Simulation summary

unsupported (111) nanosheet comprising 4 cationic layers of orthorhombic Pca21-Hf0.5Zr0.5O2, 4 H2O adsorbed per side and 1 H⁺ moved to the negative side from the positive side for every 45 Å², alternately stacked Hf and Zr planes, polar direction parallel to c
functional: one-shot HSE06 on r2SCAN+rVV10 orbitals and geometries
remark: not checked against measurements; some molecules are loosely bound and turn easily; sensitive to the arrangement of H
ionisation energy minus that of the adsorbate-free film (taken from the bulk valence band edge, mean of both sides): -1.50 eV

a free-standing (011) film of 6 cation layers cut from polar orthorhombic (Pca21) ZrO2, polar axis c, with 3 H2O taken up on each face and 1 × (H⁺ taken off on the positive face and H⁺ added on the negative face) per 38 Å² cell
functional: r2SCAN+rVV10
remark: not checked against measurements; the bare film is only metastable; some molecules are loosely bound and turn easily; sensitive to the arrangement of H
ionisation energy minus that of the adsorbate-free film (taken from the bulk valence band edge, mean of both sides): -0.02 eV